Simulation summary

| formula | symmetry | case | functional | remark | result |
|---|---|---|---|---|---|
| clean NiSi(010) (Pnma setting, b the shortest axis) | - | surface Ni atom (bonded to 6 Si, and to Zn of the adsorbate; 1.3 Å below the adsorbate-free surface's top heavy atom) beside reacted ZnMe2 (split into CH3Zn (on Ni and Si) and CH3 (on Si)), adsorbed at a surface density of 0.89 × 10¹⁴ per cm² | r²SCAN ΔSCF on r²SCAN+rVV10 geometries | its lab check passed, but had no case like this; the thin slab distorts; the surface is metastable, as it has a lower form; its calibration, in a metal, may not carry over; other products may be lower | Ni 2p3/2 XPS peak position on a Fermi-referenced binding-energy scale calibrated with one measured line 853.29 eV |
| R-type MoS$_2$ homobilayer with AbA AbA stacking | - | with -4% biaxial strain applied, stacking notation starts at the bottom, capitals mark anions | optB86b-vdW | not checked against measurements; sensitive to the choice of valence shells | ΔE relative to AbA BcB stacking 58.40 meV per unit cell; interlayer distance between facing atomic planes 3.643 Å |
| GaAuHf | P$\bar{6}$m2, no. 187 | r2SCAN-relaxed structure | LAK | - | (ρ₀λ)_a, constant mean free path 42.6 ×10⁻¹⁶ Ω m²; ρ₀λ product along c (constant mean free path approximation) 38.4 ×10⁻¹⁶ Ω m²; ρλ product (constant mean free path, from the direction-averaged conductivity) 41.1 ×10⁻¹⁶ Ω m² |
| gaseous FeF2(CO)3⁻ | - | anion of: tricarbonyldifluoroiron | ωB97M-V//ωB97X-D3(BJ) | a ground state's spin is unsure | ground-state multiplicity 2 |
| gas-phase reaction Hf(CH3O)3Cp + Si(OH)(CH3)(OSiH3)2 → Hf(OSi(CH3)(OSiH3)2)(CH3O)3 + CpH | - | second reactant: a molecular model of a silanol beside a methyl; surface modeled: a low-k organosilicate | ωB97M-V//ωB97X-D3(BJ) | not checked against measurements; another of the model's groups binds in the highest saddle, which may lie too low | singlet TS enthalpy relative to isolated reactants (T = 298 K) 17.7 kJ mol⁻¹ |
| hydrogen transfer from CH$_2$C(O)CHCCH* to the Sc/Si-terminated ScSi(010) surface (c < a < b axis convention) to give CH$_2$C(O)CHCC* and H* | - | - | RPBE//rev-vdW-DF2 | not checked against measurements | reaction energy for separately adsorbed reactants and products 0.19 eV |
| molybdenum disilicide | I4/mmm, no. 139 | Zn dissolved, Δμ$_i$ ≤ 0 and vacancy E$_f$ ≥ 0 as the only bounds on the rich limits, no limits from other compounds | PBEsol on r²SCAN geometries | the same calculation in r2SCAN missed its lab check; may not be converged with the cell's size; this route is in doubt | Q (V_Si mechanism, equilibrium, Mo-rich, from the most stable site) 2.59 eV; activation energy for Si-vacancy-mediated diffusion at equilibrium under Si-rich conditions, referenced to the most stable site 3.49 eV |
| bare Ir(111) surface | - | ordered monolayer of the thiol C8H18S (R-SH → RS* + ½ H2, R = octyl), 3.93 molecules/nm², 1 per cell | r²SCAN+rVV10 on rev-vdW-DF2 geometries | not checked against measurements | Φ$_{bare}$ 5.63 eV |
| gas-phase reaction PCl2(SH) → PCl2 + SH | - | - | a collision-limit estimate on r²SCAN-D4//PBE0-D3(BJ) | not checked against measurements | upper bound on log10(k∞/s⁻¹) at 200 °C -10.2; upper bound on log10(k∞/s⁻¹) at 300 °C -5.4; upper bound on log10(k∞/s⁻¹) at 400 °C -2.1 |
| (NH$_2$ + H)/AlN(10$\bar{1}$0) at full coverage (one NH$_2$ atop each surface Al, one H atop each surface N) | - | band of the C-H stretch of CH3 bonded to N (mixed with the antisymmetric C-H stretch of CH3 bonded to N; the 2nd highest in wavenumber of 3 such; one mode per cell) at the reacting site after the step N-H* + Hf(NMe2)4 → N-Hf(NMe2)3* + HNMe2, lateral cell size 0.9 nm² | r²SCAN+rVV10 | noisy force constants; the product may have lower forms | axial component of the bond's Cartesian interatomic force constant 27.3 eV/Å²; fraction of the band's vibrational character from the assigned motion 52 % |
| slab of Ge(111) whose top-layer atoms are each capped with one H | - | etch step (*Ge)3Ge(OH) + HF(g) → (*Ge)2GeF(OH) + *GeH (HF breaking the Ge-Ge back bond), periodic slab with a lateral area of 1.25 nm² | r²SCAN+rVV10 | a structure isn't fully relaxed; its k-points omit Γ, so the gap may be too wide | vacuum-referenced highest occupied eigenvalue of the slab prior to the step -4.75 eV; E$_{LUMO}$ (slab, before reaction, vs. vacuum) -3.27 eV |
| a-InGaZnO (In:Ga:Zn = 2:3:1) | - | O atom (neighbours Ga at 1.90 Å (which has 5 O), Ga at 1.94 Å (5 O), Ga at 1.98 Å (5 O), Zn at 2.15 Å (5 O); 2.46 Å from the defect) at interstitial H (charge 0; as H on metal; nearest metals Zn at 1.8 Å, Ga at 2.6 Å, Ga at 2.7 Å, Ga at 2.9 Å and Zn at 3.1 Å) | LAK on r²SCAN geometries | a learned potential made the glass; this form is never the stable one in HSE06 | one-third of the trace of the ¹⁷O hyperfine tensor -40.9 MHz; smallest-magnitude principal value of the ¹⁷O hyperfine tensor -27.0 MHz; intermediate-magnitude principal component of the oxygen-17 hyperfine interaction -27.2 MHz; largest-magnitude principal value of the ¹⁷O hyperfine tensor -68.4 MHz |
| amorphous SiO$_2$ film surface with an areal OH density of 4.1/nm² | - | reaction O-H* + MoO2Cl2 → O-MoO2Cl* + HCl at a full inhibitor layer of butyltrihydroxysilane (bound by Si(nBu)(OH)3 + H* → SiC4H11O2* + H2O; 2.8 per nm²), 10 Pa gas pressure, 1.45 nm² cell | transition-state theory on r²SCAN+rVV10 | not checked against measurements; an unconfirmed saddle; one patch of a glass that a learned potential made; the separated products may be too high; the slab has a lower form; with estimated vibrations | log10(net TOF / s⁻¹) at 250 °C, without competing reactions -3.2; log10(net TOF / s⁻¹) at 400 °C, without competing reactions -2.7; log10(net TOF / s⁻¹) at 550 °C, without competing reactions -2.4 |
| amorphous In-Ga oxide (In:Ga = 1:1) | - | O atom (neighbours Ga at 1.87 Å (which has 4 O), In at 2.19 Å (5 O), In at 2.26 Å (4 O), In at 2.65 Å (6 O); 3.09 Å from the defect) at an O vacancy (charge +1; the missing O was bonded to 2 In and 1 Ga; nearest metals Ga at 1.7 Å, In at 1.9 Å, In at 2.7 Å, Ga at 3.1 Å and Ga at 3.3 Å) | LAK on r²SCAN geometries | not checked against measurements; a learned potential made the glass; this form is never the stable one in HSE06 | one-third of the trace of the ¹⁷O hyperfine tensor -66.4 MHz; smallest-magnitude principal value of the ¹⁷O hyperfine tensor -50.0 MHz; intermediate-magnitude principal component of the oxygen-17 hyperfine interaction -50.5 MHz; largest-magnitude principal value of the ¹⁷O hyperfine tensor -98.8 MHz |
| formation of the SiCl(OH)$_2$⁺/OH⁻ ion pair in electron collisions with free SiCl(OH)$_3$ molecules | - | - | CCSD(T)//ωB97X-D3(BJ) | not checked against measurements | 0 K thermochemical threshold energy 11.16 eV |
| polar orthorhombic (Pca21) ZrO2 with Ge on 6.25% of the cation sites | - | (111) film at -2% biaxial strain, one quasi-random Zr30Ge2O64 cell, uniform polarization reversal with the polar and spacer layers swapping roles | DFT-r2SCAN | the same calculation in r2SCAN+rVV10 missed its lab check; probably an upper bound; real films switch at far lower fields | intrinsic switching field from the maximum slope of the energy path, forward 6.8 MV/cm; intrinsic coercive field from max. dE/dP along the path, backward switching 6.9 MV/cm |
| rutile magnesium fluoride | - | $\mathrm{Sn_{Mg}}$ center | DFT-HSE06 | a charge may not be stable | photoluminescence linewidth at 300 K for recombination of a conduction-band electron with the defect in charge state +1 0.96 eV |
| a-InGaZnO (In:Ga:Zn = 1:3:2) | - | O vacancy holding one H (charge 0; with one electron trapped on metals) | DFT-r2SCAN | not checked against measurements; a learned potential made the glass; such forms are almost never the stable ones; some sites may ionize in a larger cell | rms width of the whole ESR spectrum from In, Ga and H hyperfine splittings (mean of 18 sites) 138.8 mT; minimum standard deviation of the full EPR spectrum due to In, Ga and H hyperfine coupling among 18 sites 49.4 mT; maximum standard deviation of the full EPR spectrum due to In, Ga and H hyperfine coupling among 18 sites 481.3 mT; site-to-site scatter (1σ, 18 sites) in the standard deviation of the entire EPR pattern arising from In, Ga and H hyperfine interactions 105.4 mT |
| bare W(110) | - | NH3 adsorbed on a full inhibitor layer of acetylacetone (enol) (bound by Hacac → C5H7O2* + ½ H2; 2.7 per nm²), 1.48 nm² cell, gas at 10 Pa | transition-state theory on r²SCAN+rVV10 | this method missed its lab check on layers' densities and losses | common logarithm of the fraction of sites occupied by the intact molecule at equilibrium at 250 °C, disregarding reactions -9.0 |
| clean Si(001)-2×1 | - | reaction SbH3(g) → SbH2* + H* (dissociative adsorption) at neighbouring atoms of two dimers in one row (bare Si and bare Si), 2.36 nm² cell | rev-vdW-DF2//r²SCAN+rVV10 | not checked against measurements | ΔE$_{ads}$ before reaction (negative if bound) -0.61 eV |
| InGaZnO$_4$ in a low-density amorphous state at 4.75 g/cm³ | - | O atom (of a hydroxyl; neighbours Ga at 1.92 Å (which has 4 O), In at 2.15 Å (5 O); H at 0.973 Å; 0.97 Å from the defect) at interstitial H (charge +1; as a hydroxyl; nearest metals Ga at 2.6 Å, In at 2.8 Å, Ga at 2.9 Å, Zn at 3.0 Å and Zn at 3.4 Å) | HSE06 on r²SCAN geometries | such values missed their lab check; a learned potential made the glass | oxygen-17 quadrupolar coupling C_Q -6.56 MHz; EFG asymmetry parameter η 0.62 |
| acid hydrolysis of the P–O bond in PO(OH)$_2$-OSi(OH)$_3$ (a cluster model of phosphosilicate glass) by H$_3$O⁺ in aqueous solution | - | explicit solvation by 3 further H2O, 1 mol dm⁻³ etchant, by an associative mechanism | PBE0-D3(BJ)/SMD//B3LYP-D4 | this method missed its lab check; probably too high, as the hydronium must stay beside the bond | reactant-complex free energy at 25 °C, referenced to the free reactants 3.6 kJ mol⁻¹; ΔG of the adduct intermediate with respect to the separate reactants at 25 °C 107.0 kJ mol⁻¹; ΔG‡ of TS2 (P–O scission with 2 H transfers, 25 °C) measured from the separated reactants 117.8 kJ mol⁻¹; Gibbs free energy change from the separated reactants to the product complex at 25 °C 9.1 kJ mol⁻¹ |
| reaction 14 CuAl2(s) + Cu(P(CH3)3)(acac)(g) → 2/3 Al2O3(s) + 8/3 Al4C3(s) + 15 CuAl(s) + AlP(s) + 8 H2(g) | - | acac: acetylacetonate | r²SCAN+rVV10//rev-vdW-DF2 | this method missed its lab check, putting depositions too far uphill | electronic energy of reaction -11.20 eV; ΔG$_{rxn}$ (200 °C, each gas at 1 bar) -15.43 eV; ΔG$_{rxn}$ (300 °C, each gas at 1 bar) -15.93 eV; ΔG$_{rxn}$ (400 °C, each gas at 1 bar) -16.45 eV |
| hydroxylated α-Al2O3(0001), with 15.3 bridging OH per nm² | - | reaction O-AlMe(OiPr)* + H2O → O-Al(OH)(OiPr)* + CH4 (co-reactant's ligand exchange; following O-H* + AlMe2(OiPr) → O-AlMe(OiPr)* + CH4; the grafted Al is bonded to one O and one OH of the surface), 1.37 nm² cell | r²SCAN+rVV10 | this method missed its lab check on barriers | E$_a$ from the adsorbed state 0.72 eV; E$_{TS}$ relative to separated reactants -0.12 eV; energy barrier of the reverse surface reaction, from adsorbed products 1.69 eV |
| gas-phase dissociative electron attachment e⁻ + BCl(OiPr) → BCl⁻ + OiPr | - | - | CCSD(T)//ωB97X-D3(BJ) | not checked against measurements | 0 K thermochemical threshold energy 4.26 eV |
| gaseous MoCl4(NCMe)2 | - | name: bis(acetonitrile)tetrachloromolybdenum | ωB97M-V without VV10//ωB97X-D3(BJ) | not checked against measurements | orientationally averaged static electronic polarizability 26.0 Å³ |
| one Cs atom on free-standing monolayer 1H-MoSe2 with two Se vacancies, one in each face and as close as they can be | - | at the transition state for passing through | r²SCAN+rVV10 | - | perpendicular distance from the mid-plane of the sheet 0.70 Å; Bader charge on the Cs atom 0.67 e; Hirshfeld magnetic moment of Cs 0.16 μB; total spin moment M$_{tot}$ 3 μB; nearest-neighbour Cs–Mo distance 2.83 Å; nearest-neighbour Cs–Se distance 3.40 Å |
| (111)-oriented CoSi$_2$ with a bare surface ending in the atomic planes Si, Co, Si | - | C atom (bonded to 2 C and N) of intact adsorbed aniline, adsorbed at a surface density of 0.91 × 10¹⁴ per cm² | r²SCAN on r²SCAN+rVV10 geometries | - | Bader effective charge of carbon in the ground state 0.18 e; Bader charge on C in the core-hole state, including the charge of the hole -0.90 e; adsorbate Bader electron gain in the core-hole state (overstates charge transfer) 0.61 |
| gas-phase reaction MnCp(C2H4)(CO)2 → MnCp(CO)2 + C2H4 | - | - | r²SCAN-D4//PBE0-D3(BJ) | this method missed its lab check; a ground state's spin is unsure | DH_298 (bond dissociation enthalpy) 146.0 kJ mol⁻¹ |
| indium- and lanthanum-codoped wurtzite AlN, with 8.33% and 8.33% of cation sites occupied, respectively | - | fully relaxed, single Al$_{40}$In$_4$La$_4$N$_{48}$ SQS, single domain | r²SCAN+rVV10 | not checked against measurements | e33 1.46 C/m2; e31 -0.58 C/m2; e15 -0.48 C/m2; effective thin-film piezoelectric coefficient e$_{31}$,f -1.06 C/m2 |
| wurtzite GaN | P63mc | Fe on Ga's site next to a vacancy of Ga, charge -2, spin 3, about C1 symmetry, nucleus: Ga with 4 N at 1.93 to 1.95 Å, 3.21 Å from the atom with the most spin | DD-PBE0 on HSE06 geometries | the isotropic part lacks core polarization | isotropic hyperfine parameter a(⁶⁹Ga) 6.37 MHz; b(⁶⁹Ga) (axial hf term, A∥ = a + 2b) 0.67 MHz |
| the reaction Ir(C2H4)2Cp(g) → Ir(s) + 23/4 C(s) + 13/4 CH4(g) | - | - | optB88-vdW//rev-vdW-DF2 | this method missed its lab check, putting depositions too far uphill | electronic energy of reaction -5.21 eV; ΔG$_{rxn}$ (200 °C, each gas at 1 bar) -6.52 eV; ΔG$_{rxn}$ (300 °C, each gas at 1 bar) -6.77 eV; ΔG$_{rxn}$ (400 °C, each gas at 1 bar) -7.00 eV |